Calculated properties

With PBEsol ΔSCF on r²SCAN+rVV10 geometries, we obtain for an I atom (bonded to 2 Hf of the surface) of reacted SiI4 (split into I3Si (on Hf and O) and I (on Hf)) on pristine (-111) facet of m-HfO₂ (adsorption density 0.76 nm⁻²) (remark: not checked against measurements; other products may be lower) an I 3d5/2 BE shift (reference: I attached to Si in SiI₄ vapor) of -2.47 eV.